Computed values

Within rev-vdW-DF2, orthorhombic ordered Sn0.5Ge0.5S0.5Se0.5 (Pmc21) (+0.5% uniaxial strain along [001]) is found to have a lattice parameter a of 3.954 Å, a lattice parameter b of 4.322 Å, a c of 11.25 Å, a ρ of 5.224 g/cm3, an average nearest-neighbor distance ⟨dNN⟩ of 2.532 Å and a shortest Sn nearest-neighbour distance of 2.696 Å.
Zn4Se3Te (Cm) was studied in PET-OMAD-S (machine-learned potential), where its formation energy equals -0.59 eV atom⁻¹.